Relaxed structures from a DFT study of interstitial H near the interface of Al2O3 on In-terminated InP(001)

They can include metastable forms and reference structures, such as a clean host or a free molecule. Learned potentials proposed many of the starting structures, and made any amorphous part.

A periodic cell (Al116H5In112O196P96, charge -1), relaxed in HSE06:
525
Lattice="11.8136 11.8136 0 -11.8136 11.8136 0 0.3338 0.4991 31.6408" pbc="T T T"
In -5.378 5.711 0.016
In -5.389 17.538 0.01
O -3.929 10.822 0.113
O 7.871 10.827 0.097
In 0.534 11.95 0.082
In -11.296 11.952 0.071
In -2.836 14.874 0.132
In -2.838 3.063 0.155
In 2.729 3.34 0.239
In -0.316 6.296 0.162
In 2.762 15.133 0.237
In -0.321 18.128 0.172
In 6.072 11.843 0.429
In -5.726 11.824 0.492
In -2.89 9.221 0.893
In 8.916 9.228 0.89
In -8.877 9.09 0.983
In 2.946 9.085 0.978
P 4.517 4.755 1.575
P 4.523 16.563 1.575
P -1.53 4.652 1.704
P -4.384 13.593 1.717
P 7.415 13.583 1.709
P -1.529 16.463 1.692
P 1.542 1.717 1.827
P 1.364 7.419 1.841
P -4.494 7.482 1.78
P 7.318 7.486 1.775
P 1.552 13.531 1.829
P -1.17 10.766 1.86
P 10.633 10.771 1.86
P 1.362 19.234 1.851
P 4.552 10.631 2.043
P -7.274 10.621 2.071
In 0.003 3.199 3.189
In 3.061 6.082 3.226
In -2.835 12.116 3.208
In 8.967 12.116 3.208
In 0.005 15.016 3.181
In -5.911 15.087 3.151
In 5.903 15.08 3.154
In 3.061 17.89 3.225
In -2.964 6.093 3.262
In 0.048 9.109 3.314
In -2.963 17.906 3.253
In 0.042 20.928 3.316
In -5.835 8.978 3.38
In 5.98 8.989 3.368
In -8.844 12.148 3.393
In 2.979 12.14 3.385
P -4.432 4.641 4.746
P 1.54 4.627 4.689
P -1.452 7.586 4.72
P -4.313 10.572 4.688
P 7.497 10.572 4.691
P -7.278 13.596 4.748
P 4.535 13.592 4.749
P 1.539 16.439 4.688
P -4.43 16.459 4.742
P -1.455 19.399 4.717
P -1.449 1.775 4.752
P -7.394 7.581 4.794
P 4.423 7.59 4.787
P -10.27 10.565 4.798
P 1.55 10.562 4.793
P -1.441 13.591 4.75
In 0.024 0.255 6.2
In -2.932 3.204 6.233
In 3 3.195 6.218
In -5.872 6.123 6.236
In 0.07 6.127 6.17
In 5.943 6.128 6.23
In -2.889 9.091 6.204
In 8.923 9.09 6.203
In -5.817 12.041 6.172
In 5.996 12.042 6.175
In 0.03 12.067 6.194
In -2.931 15.018 6.227
In 2.998 15.006 6.216
In 0.069 17.941 6.167
In -8.814 9.102 6.272
In 3.002 9.102 6.271
P 1.522 1.712 7.683
P -1.422 4.678 7.676
P 4.466 4.663 7.704
P -4.387 7.628 7.678
P 1.51 7.607 7.694
P 7.426 7.629 7.678
P -7.307 10.591 7.686
P -1.428 10.575 7.679
P 4.506 10.591 7.686
P 10.382 10.573 7.682
P -4.381 13.515 7.697
P 1.522 13.524 7.681
P 7.431 13.513 7.701
P -1.422 16.491 7.672
P 4.462 16.471 7.707
P 1.507 19.419 7.694
In -2.896 6.158 9.148
In -2.896 17.97 9.145
In 0.042 3.19 9.157
In 2.994 6.141 9.167
In -5.857 9.097 9.168
In 0.033 9.094 9.158
In 5.956 9.099 9.166
In -2.899 12.041 9.167
In 8.912 12.039 9.171
In -8.811 12.051 9.157
In 3.001 12.051 9.156
In -5.861 15 9.164
In 0.041 15.002 9.153
In 5.949 14.997 9.166
In 2.991 17.951 9.167
In 0.031 20.906 9.159
P -1.42 1.704 10.639
P -4.376 4.679 10.618
P 1.501 4.686 10.635
P -1.425 7.614 10.646
P 4.487 7.602 10.635
P -4.377 10.565 10.641
P 1.502 10.582 10.624
P 7.432 10.564 10.643
P -7.345 13.535 10.635
P -1.419 13.518 10.639
P 4.466 13.531 10.637
P -4.374 16.495 10.618
P 1.497 16.495 10.635
P -1.429 19.426 10.646
P 4.486 19.41 10.634
P 1.502 22.392 10.624
In -2.892 3.212 12.086
In 2.98 3.21 12.089
In 5.982 6.147 12.131
In -2.911 9.077 12.115
In 2.96 9.066 12.059
In 8.895 9.073 12.115
In 0.037 12.04 12.148
In 11.852 12.039 12.146
In -5.838 12.076 12.097
In 5.971 12.073 12.099
In -2.889 15.025 12.087
In 2.974 15.015 12.088
In 0.035 17.952 12.148
In 5.977 17.953 12.133
In 2.959 20.871 12.058
In 0.04 6.143 12.15
P -7.359 10.541 13.46
P 4.451 10.547 13.473
P 1.492 1.776 13.577
P -1.426 4.643 13.618
P 4.48 4.657 13.567
P -4.327 7.578 13.628
P 1.508 7.645 13.616
P 7.483 7.581 13.638
P -1.471 10.554 13.606
P 10.336 10.553 13.598
P -4.363 13.58 13.556
P 1.487 13.589 13.587
P 7.449 13.576 13.557
P -1.429 16.46 13.624
P 4.473 16.457 13.569
P 1.507 19.445 13.615
In -5.838 9.161 14.947
In -8.784 12.062 14.9
In 3.016 12.058 14.915
In 2.998 6.119 15.031
In 5.974 9.167 14.961
In 2.983 17.908 15.035
In -0.056 9.039 15.115
In -2.917 12.101 15.056
In 8.9 12.102 15.055
In -5.881 14.993 15.066
In 5.927 14.98 15.065
In -0.064 20.845 15.099
In 0.015 3.19 15.161
In -2.865 6.075 15.163
In 0.007 15.006 15.17
In -2.874 17.882 15.175
P 1.385 22.558 16.342
P 4.594 7.587 16.431
P -4.553 10.756 16.446
P 1.387 10.75 16.38
P -7.17 13.276 16.43
P 4.593 19.379 16.405
P 7.265 10.765 16.458
P 4.628 13.276 16.452
P 1.556 4.696 16.562
P -1.447 13.475 16.64
P 10.394 13.451 16.634
P -4.395 16.381 16.641
P 7.418 16.381 16.618
P 1.545 16.498 16.595
P -1.326 7.448 16.722
P -1.329 19.265 16.72
In 2.947 9.115 17.439
In 2.933 20.902 17.386
In -3.026 9.096 17.524
In 8.807 9.116 17.535
In -8.785 14.732 17.625
In 3.014 14.722 17.666
In -5.523 6.412 17.946
In 6.306 6.431 17.96
In 8.819 14.774 18.146
In 0.311 0.423 18.18
In 0.259 12.258 18.174
In -3.034 14.749 18.208
O 1.46 7.963 18.346
O 1.465 19.75 18.332
In 0.502 6.155 18.453
In -5.758 12.14 18.466
In 6.037 12.139 18.468
In 0.46 17.966 18.474
O -4.556 8.087 18.57
O 7.286 8.105 18.585
O 1.464 2.042 18.73
O 1.469 13.822 18.789
O 7.757 13.197 19.14
O -7.447 15.169 19.113
O -9.14 10.119 19.218
O -4.009 13.111 19.151
O 4.402 15.101 19.154
H -2.249 4.032 19.273
O 2.681 10.121 19.301
O -3.227 10.19 19.34
H -2.269 15.834 19.311
O 8.621 10.218 19.352
O 3.284 6.001 19.674
Al 1.293 8.993 19.748
O -7.497 12.497 19.689
O 3.329 17.763 19.66
Al 1.31 20.816 19.714
O -6.206 10.241 19.775
O 5.632 10.241 19.809
O 4.307 12.47 19.756
O 0.614 4.589 19.878
Al -4.719 9.265 19.897
Al 7.133 9.274 19.92
O 0.649 16.375 19.908
O 6.025 17.607 19.943
O -5.833 17.664 19.944
Al 4.512 4.833 19.991
O -0.401 9.359 20.011
Al 4.551 16.604 19.998
O -0.396 21.142 19.989
O -0.386 11.805 20.08
O 11.533 11.773 20.098
Al 1.082 2.917 20.205
Al -1.785 10.644 20.334
Al 10.094 10.651 20.335
Al 3.964 10.821 20.324
Al -7.883 10.855 20.257
Al 1.071 14.701 20.256
O -0.118 6.937 20.619
O -0.148 18.716 20.599
Al 4.351 14.022 20.747
Al -7.412 14.06 20.703
O -5.559 14.19 20.876
O -0.419 2.436 20.993
Al 7.946 13.209 20.955
Al -3.994 13.253 21.009
O -0.461 14.259 21.025
O 2.226 8.322 21.102
O 6.226 13.973 21.116
Al 3.029 18.585 21.131
O 2.221 20.102 21.06
O 2.529 2.964 21.181
Al 3.019 6.791 21.167
O 2.554 14.715 21.231
O 9.51 12.239 21.331
Al 0.388 5.476 21.38
O -4.707 8.203 21.364
O 7.121 8.201 21.379
O -2.408 12.218 21.361
Al 0.379 17.279 21.391
Al -5.659 6.683 21.514
Al 6.141 6.683 21.535
Al -0.881 8.324 21.492
Al -0.87 20.129 21.483
O -2.295 9.489 21.578
O 4.711 15.797 21.581
O -7.155 15.863 21.582
O -2.274 21.326 21.588
O 8.511 14.849 21.686
O -8.762 10.641 21.831
Al -0.516 12.588 21.803
Al 11.411 12.601 21.84
O -3.327 14.833 21.786
O 3.147 10.634 21.982
Al -1.571 3.213 22.122
O 2.037 5.633 22.141
O 4.482 6.891 22.143
O 7.279 11.945 22.14
Al -5.25 15.427 22.135
Al 6.674 15.462 22.112
O 2.051 17.43 22.121
O 4.493 18.678 22.113
O -4.677 12.009 22.216
O -7.577 13.096 22.245
Al -1.613 15.047 22.165
O 4.248 12.96 22.34
O -0.938 4.857 22.392
O -0.942 16.681 22.413
O 1.19 12.692 22.545
O 6.883 17.231 22.534
Al 3.016 4.044 22.57
O -1.991 7.363 22.632
Al 2.116 9.243 22.626
O -10.532 12.66 22.595
Al 3.017 15.867 22.586
O -4.971 17.215 22.554
O -1.979 19.18 22.626
Al 2.133 21.068 22.574
Al -3.388 8.546 22.665
O 0.298 9.037 22.684
Al -3.372 20.357 22.669
O 0.315 20.835 22.665
Al 5.925 12.869 22.806
Al -2.959 11.545 23.027
Al 8.936 11.504 23.001
Al -8.827 12.05 23.047
Al 2.813 12.121 22.985
Al -6.143 12.525 23.125
O -1.027 11.446 23.197
O 10.824 11.432 23.201
O -0.857 2.245 23.423
O -0.859 14.114 23.472
O -5.498 14.368 23.545
Al -1.611 5.995 23.636
O 6.472 14.471 23.559
H -7.345 11.281 23.683
Al -1.619 17.824 23.657
O 2.86 19.897 23.74
O 1.575 3.702 23.766
O 2.847 8.086 23.78
O -3.332 9.976 23.833
O 8.511 9.965 23.84
O 1.576 15.517 23.769
O 4.09 4.723 23.887
Al 0.98 13.835 23.949
O 4.103 16.547 23.858
Al 3.782 18.361 23.946
Al 1.096 1.984 23.975
Al 3.782 6.539 23.98
O -4.254 7.697 24.018
Al -0.092 10.213 23.966
O -4.234 19.503 24.022
Al -0.051 22.01 23.96
O -3 12.965 24.147
Al -4.626 6.001 24.232
O 1.742 10.314 24.227
O 8.794 12.909 24.154
Al -4.662 17.818 24.238
O 1.766 22.114 24.209
O -2.932 5.189 24.447
O 2.748 13.022 24.537
O -2.94 17.011 24.463
O -0.15 6.341 24.596
O 6.113 12.242 24.584
O -9.033 13.072 24.579
O -0.14 18.154 24.6
Al 1.14 5.086 24.85
O 5.286 6.856 24.844
O -5.534 12.224 24.817
Al 7.295 13.541 24.786
Al -4.502 13.606 24.753
Al 1.143 16.902 24.863
O 5.271 18.629 24.856
Al -1.569 13.472 25.125
Al 10.265 13.452 25.083
Al 2.358 8.954 25.238
Al 2.391 20.765 25.21
Al -3.681 8.963 25.282
Al 8.149 8.952 25.277
O 0.229 1.444 25.423
O 2.56 5.955 25.383
O -0.858 9.568 25.413
O 0.215 13.241 25.426
Al -6.826 16.292 25.38
Al 4.984 16.392 25.382
O -5.094 16.543 25.397
O 6.73 16.568 25.408
O 2.579 17.753 25.376
O -0.835 21.376 25.406
O -5.466 9.552 25.643
O 6.336 9.576 25.587
O -2.417 7.601 25.761
O -2.389 19.409 25.751
Al -3.352 4.129 25.901
Al -0.496 7.76 25.864
Al -3.346 15.957 25.915
Al -0.471 19.577 25.864
O -1.652 3.321 25.972
Al -6.427 8.143 26.048
Al 5.38 8.172 26.035
O -1.639 15.154 26.003
Al 6.056 11.252 26.058
Al -8.14 13.173 26.106
Al 3.657 13.216 26.051
O 4.557 14.794 26.126
Al -5.703 11.212 26.226
O -4.014 14.32 26.239
O 7.778 14.308 26.235
O -7.232 14.744 26.179
O 3.695 8.749 26.35
O 3.708 20.542 26.342
O 0.999 4.29 26.448
O 1.204 8.315 26.378
O 1.23 20.125 26.357
O -2.118 12.296 26.517
O 9.707 12.287 26.492
O 1.011 16.1 26.456
O 4.548 11.834 26.743
O -7.236 11.823 26.85
O -3.249 9.744 26.892
O 8.571 9.728 26.882
Al -1.571 10.531 26.882
Al 10.25 10.524 26.868
Al 0.726 0.984 27.005
O 4.464 5.312 26.992
Al 0.728 12.794 27.003
O 4.466 17.146 27.016
Al 2.58 5.094 27.127
Al 2.589 16.906 27.137
Al -0.435 3.595 27.233
O -0.76 6.548 27.2
Al -2.525 6.653 27.237
O 6.529 7.467 27.243
O 0.223 11.182 27.245
O -0.741 18.362 27.205
Al -2.503 18.473 27.233
O 0.221 22.998 27.24
O -5.279 7.438 27.257
O -9.447 13.234 27.343
O 2.368 13.254 27.306
Al -0.419 15.413 27.255
O -3.203 5.056 27.44
O 6.913 12.09 27.415
O -3.213 16.891 27.444
O -4.877 12.088 27.573
Al -3.413 13.137 27.619
Al 8.401 13.112 27.583
Al 2.57 8.088 27.734
Al 2.578 19.907 27.724
Al -7.046 15.47 27.909
Al 4.78 15.464 27.882
O -0.296 2.008 28.054
O 1.901 6.432 28.104
O -0.283 13.818 28.062
O 1.908 18.249 28.102
Al 5.52 6.334 28.247
Al 7.648 8.872 28.241
Al -4.162 8.872 28.252
Al 5.522 18.141 28.273
O 3.024 3.806 28.367
O -1.016 9.441 28.424
O 3.043 15.612 28.368
O -1.011 21.249 28.419
Al 0.247 6.144 28.549
O 4.131 7.552 28.527
Al 5.366 12.185 28.528
O 4.13 19.369 28.537
O -5.725 9.673 28.641
O 6.087 9.691 28.635
Al -6.458 12.223 28.613
O 4.862 13.9 28.625
O 6.127 16.443 28.644
O -5.695 16.462 28.646
Al 0.259 17.96 28.56
O -2.99 7.487 28.665
O -6.964 13.931 28.701
O 8.536 14.503 28.748
O -2.986 19.302 28.655
O -0.167 4.442 28.815
O 1.988 9.533 28.847
Al 0.398 10.372 28.77
O -3.292 14.534 28.769
O -0.144 16.256 28.831
O 1.989 21.358 28.839
Al 0.394 22.194 28.768
Al 3.046 13.745 28.933
Al -3.97 16.103 28.915
Al 7.853 16.075 28.908
O 9.194 12.148 29.046
Al -8.785 13.759 28.964
O -2.606 12.179 29.091
O 3.674 11.954 29.33
O -8.157 11.982 29.397
Al -1.134 13.04 29.438
Al 10.645 13.05 29.42
Al -6.66 8.554 29.567
Al 5.158 8.556 29.554
Al -1.813 8.414 29.673
O -3.338 9.573 29.75
O 8.472 9.559 29.748
Al -1.813 20.227 29.668
O -0.344 7.121 29.81
O -0.343 18.932 29.818
O 6.084 7.092 29.936
O -0.006 11.714 29.91
O -0.031 23.54 29.902
O -5.742 7.08 29.954
Al -8.811 10.513 29.968
Al 3.015 10.51 29.958
Al -3.802 11.235 29.985
Al 8.018 11.218 29.976
O 6.424 12.047 30.023
O -5.413 12.034 30.099
O 1.706 2.174 30.167
Al 0.536 3.511 30.176
O 1.733 13.971 30.151
Al 0.57 15.317 30.183
O -3.724 4.828 30.628
O -3.726 16.662 30.634
O -0.936 2.506 30.726
O -7.663 9.379 30.708
O 4.157 9.373 30.701
O -0.907 14.317 30.734
H 4.28 14.848 30.871
H -7.568 14.911 30.851
O 1.245 4.752 31.212
O 1.286 16.551 31.216
O -1.46 8.431 31.428
O -9.724 10.826 31.434
O 2.125 10.845 31.43
O -1.457 20.258 31.425
